NiNb2S4Se2 [C2/m], +3.6% shear strain between [001] and [010]; HSE06+D3(BJ); density of states within about 0.2 eV of the Fermi level 0.140 states/eV per atom
NbAg2 [P6/mmm]; LDA; density of states within about 0.2 eV of the Fermi level 0.307 states/eV per atom; mean Fermi velocity 5.162 10⁵ m/s
Sc4IrAu2Zn [R-3m], using the Sc4IrCu2Zn cell parameters; PBEsol; density of states within about 0.2 eV of the Fermi level 0.738 states/eV per atom
ordered CoGa0.8Al0.2 [P4/mmm], ε_[110] = +0.75%, uniaxial; r²SCAN (remark: doubtful: the average over energy may be far from the value at the Fermi level itself, and can even change the other way); density of states within about 0.2 eV of the Fermi level 0.557 states/eV per atom
Ba3Mg3In2Ga [P-62m], (11-20) in-plane biaxial strain of +3%; r²SCAN; density of states within about 0.2 eV of the Fermi level 0.855 states/eV per atom; mean in-plane stress, positive in tension 1.240 GPa
Mo2Cr2C3 [C2/m]; r²SCAN; density of states within about 0.2 eV of the Fermi level 0.651 states/eV per atom
MgTi3Ru4 [R-3m]; r²SCAN; density of states within about 0.2 eV of the Fermi level 0.641 states/eV per atom; shear modulus (Hill average) 89.43 GPa; Young's modulus (Hill average) 234.0 GPa; elastic constant C11 319.6 GPa; elastic constant C12 138.5 GPa; elastic constant C13 154.0 GPa
TiPt3Li2 [Cmmm], on the lattice of TiPt3Au2; LDA; density of states within about 0.2 eV of the Fermi level 0.444 states/eV per atom
Fe2Pt5Zn [I4/mmm]; optPBE-vdW; density of states within about 0.2 eV of the Fermi level 0.794 states/eV per atom; spin polarisation near the Fermi level 3.89 %; largest spin moment on one atom 2.829 μB
Ti4Mo3 [Cm], (010) in-plane biaxial strain of -1%; HSE12; density of states within about 0.2 eV of the Fermi level 0.674 states/eV per atom
P2S2Te [I4/mmm]; r²SCAN; density of states within about 0.2 eV of the Fermi level 0.400 states/eV per atom
ScRhGe [P-62m], ε_[11-20] = +1.6%, uniaxial; PBEsol; density of states within about 0.2 eV of the Fermi level 0.429 states/eV per atom; energy relative to the unstrained cell 2.415 meV/atom; uniaxial stress, positive in tension 3.002 GPa
Co4PtPd2Ni3 [P4mm]; r²SCAN; density of states within about 0.2 eV of the Fermi level 0.865 states/eV per atom; spin polarisation near the Fermi level -62.42 %; largest spin moment on one atom 2.116 μB
Pd3NiZn2 [P4/mmm]; LDA (VWN); density of states within about 0.2 eV of the Fermi level 0.725 states/eV per atom; spin polarisation near the Fermi level -43.40 %; largest spin moment on one atom 0.426 μB
BaPtIrGa2 [I-4m2]; LAK; density of states within about 0.2 eV of the Fermi level 0.369 states/eV per atom
HfPd2In [P4/mmm]; v2-sregTM; density of states within about 0.2 eV of the Fermi level 0.490 states/eV per atom; mean Fermi velocity 4.314 10⁵ m/s
RhCu4Al5 [C2/m]; PBEsol; density of states within about 0.2 eV of the Fermi level 0.275 states/eV per atom; shear modulus (Hill average) 73.41 GPa; Young's modulus (Hill average) 186.7 GPa; Poisson's ratio (Hill average) 0.271; longitudinal speed of sound in a polycrystal 6.292 km/s; transverse speed of sound in a polycrystal 3.525 km/s
A15 Mo3Si [Pm-3n], uniaxial ε_[001] = -4.5%, ε_⊥ = 0; M11-L (remark: doubtful); density of states within about 0.2 eV of the Fermi level 0.427 states/eV per atom
ScPt5As [P4/mmm], using the YPt5As cell parameters; HSE06; density of states within about 0.2 eV of the Fermi level 0.151 states/eV per atom
La2FeGe4 [Amm2]; HSE06; density of states within about 0.2 eV of the Fermi level 0.283 states/eV per atom; spin polarisation near the Fermi level -13.54 %; largest spin moment on one atom 2.824 μB
Ca2Au3Ga [R-3m]; HSE06; density of states within about 0.2 eV of the Fermi level 0.399 states/eV per atom
Ba4O3 [R-3m], at p = 4 GPa; r²SCAN; density of states within about 0.2 eV of the Fermi level 0.335 states/eV per atom
Fe6Ga2N [P4/mmm], +2.4% biaxial strain in the (001) plane, other dimensions held; r²SCAN; density of states within about 0.2 eV of the Fermi level 0.558 states/eV per atom; spin polarisation near the Fermi level -59.84 %; largest spin moment on one atom 2.772 μB
ordered Pd4Te0.5Se0.5 [C2], +2% (001) biaxial strain, out-of-plane dimension fixed; HSE06; density of states within about 0.2 eV of the Fermi level 0.466 states/eV per atom